Calculated properties

| Formula | Case | Theory | Interatomic separation r(P-Ge) for the 4 Ge atoms closest to P [Å] | Radial force constant k$_r$ between P and each of its 4 nearest Ge neighbours [eV/Å²] |
|---|---|---|---|---|
| Ge-I | phosphorus substitutional, charge state +1 | r²SCAN | 2.43 | 4.9 |